First-principles data

At the r2SCAN meta-GGA level, CeS (cerium monosulfide) [Fm-3m] (remark: doubtful) shows an electronic DOS in a window of about ±0.2 eV centered on the Fermi energy of 1.828 states/eV per atom.
According to r2SCAN meta-GGA, a thin film exposing the (0001) face of TaGe2 (tantalum digermanide) (approx. thickness 9 Å, W instead of the outermost Ta) (remark: doubtful: the average over energy may be far from the value at the Fermi level itself, and can even change the other way) has an electronic DOS in a window of about ±0.2 eV centered on the Fermi energy of 0.542 states/eV per atom.